Simulation summary

monoclinic CaH2ZnSiO5 (Cc), neutral O self-interstitial (O(i)), 40 atoms/cell by HSE06 → calculated largest gap near E_F 5.587 eV, calculated HOMO-LUMO energy gap ΔE_HL 5.587 eV
double perovskite Ca2NiWO6, Mn incorporated on the Ni sublattice (Mn(Ni)), 1-in-4 replacement by DD-r2SCANH → calculated largest gap near E_F 2.694 eV, calculated HOMO-LUMO energy gap ΔE_HL 2.694 eV, total magnetization of the cell 11 μ_B, highest spin magnetic moment among all atomic sites 4.362 μ_B
FrAsSe3 (P21), neutral Fr vacancy, 30-atom cell by HLE17 → calculated largest gap near E_F 1.643 eV, calculated HOMO-LUMO energy gap ΔE_HL 0.000 eV
tetragonal GeS2 (P4_2/nmc), C incorporated on the S sublattice (C(S)), 1-in-16 replacement by HSE06+D3(BJ) → calculated largest gap near E_F 1.590 eV, calculated HOMO-LUMO energy gap ΔE_HL 1.590 eV, total magnetization of the cell 2 μ_B, highest spin magnetic moment among all atomic sites 0.858 μ_B [experimental value: undoped GeS2 (phase not stated): band gap = 3.4 eV]